Calculated properties

According to MACE-MPA-0 (machine-learned potential), Fe2Pt3Ni (space group P2/m) (+3% shear strain between [001] and [010]) has an elastic strain energy of 3.099 meV/atom and a shear stress of 2.382 GPa.

According to SevenNet-l3i5 (machine-learned potential), Sr2ScReO6 (space group Fm-3m) (under biaxial strain of +2.25% in the (001) plane, other dimensions fixed) has an elastic strain energy of 14.44 meV/atom and a half-trace of the in-plane stress tensor (compression negative) of 7.316 GPa.

At the r²SCAN level, YAgGe (space group P-62m) (ε_[11-20] = -3%, uniaxial) shows an elastic strain energy of 8.030 meV/atom and a uniaxial tensile stress (negative in compression) of -4.082 GPa.

According to PET-MAD-S 1.6 (machine-learned potential), an isolated sheet of NbMoS4 (+1.5% in-plane uniaxial strain perpendicular to the shortest lattice vector) has an elastic strain energy of 1.886 meV/atom and an in-plane uniaxial stress (+ tensile, − compressive) of 1.304 N/m.

At the optB88-vdW level, HfZrSi2O8 (space group I-4m2) (+3% biaxial strain in the (001) plane, other dimensions held) shows an elastic strain energy of 26.25 meV/atom and a half-trace of the in-plane stress tensor (compression negative) of 11.66 GPa.

According to r²SCAN, Mg2CdZn3O6 (space group Cm) (-1.5% uniaxial strain along [001]) has an elastic strain energy of 0.914 meV/atom and a uniaxial tensile stress (negative in compression) of -1.529 GPa.

At the GGA-PBEsol level, Mg3PAs (space group Pmm2) (+3% biaxial strain parallel to (001)) shows an elastic strain energy of 13.72 meV/atom and a half-trace of the in-plane stress tensor (compression negative) of 3.106 GPa.

According to PET-OMAD-S (machine-learned potential), WGeSi (space group I4mm) (+0.5% biaxial strain parallel to (001)) has an elastic strain energy of 0.964 meV/atom and a half-trace of the in-plane stress tensor (compression negative) of 2.159 GPa.

At the MACE-MPA-0 (machine-learned potential) level, Si5Ge3Sn2 (space group R3m) (+0.75% biaxial strain parallel to (0001)) shows an elastic strain energy of 1.104 meV/atom and a half-trace of the in-plane stress tensor (compression negative) of 0.979 GPa.

According to PBE+D3(BJ), ZnSnF6 (space group Pm) (-1% biaxial strain parallel to (100)) has an elastic strain energy of 0.779 meV/atom and a half-trace of the in-plane stress tensor (compression negative) of -0.945 GPa.

At the GGA-PBEsol level, Li2NbBiO6 (space group R3) (-1% biaxial strain parallel to (0001)) shows an elastic strain energy of 1.676 meV/atom and a half-trace of the in-plane stress tensor (compression negative) of -1.604 GPa.

According to PET-OMAD-S (machine-learned potential), Ge5Si (space group P-3m1) (-2% biaxial strain parallel to (0001)) has an elastic strain energy of 9.185 meV/atom and a half-trace of the in-plane stress tensor (compression negative) of -3.405 GPa.

According to GGA-PBEsol, TiSiC2 (space group P63mc) (+1.6% uniaxial strain along [0001], other dimensions held) has an elastic strain energy of 1.874 meV/atom and a uniaxial tensile stress (negative in compression) of 3.956 GPa.

At the MACE-MPA-0 (machine-learned potential) level, Sc5AlN6 (space group P2/m) (-1% uniaxial strain along [001]) shows an elastic strain energy of 1.414 meV/atom and a uniaxial tensile stress (negative in compression) of -4.136 GPa.

According to Stillinger-Weber (force field), Zn5S4Te (space group I-4m2) (-4.5% biaxial strain parallel to (001)) has an elastic strain energy of 31.59 meV/atom and a half-trace of the in-plane stress tensor (compression negative) of -4.827 GPa.

According to revPBE, rutile TiO2 (-0.5% biaxial strain parallel to (001)) has an elastic strain energy of 0.534 meV/atom and a half-trace of the in-plane stress tensor (compression negative) of -1.589 GPa.